Computed values

Q: What does PET-OMat-S (machine-learned potential) give for Y₂PdAg (space group P4/mmm) (biaxially strained by +1% in the (110) plane) (remark: without LO-TO splitting)?
A: The top zone-centre optical mode is 152 cm-1.

Q: What does DFT-r2SCAN give for Mn2N (space group P63/mmc) (+1.2% biaxial strain in the (0001) plane) (remark: without LO-TO splitting)?
A: The top zone-centre optical mode is 565 cm-1.

Task: estimate the DFT-r2SCAN result for SnSi₃ (space group P-4m2) (remark: without LO-TO splitting).
Answer: top zone-centre optical mode 458 cm-1

Q: What does DFT-HSE06 give for NiAs-type scandium monotelluride (+3% strain applied along the [11-20] axis) (remark: without LO-TO splitting)?
A: The top zone-centre optical mode is 212 cm-1.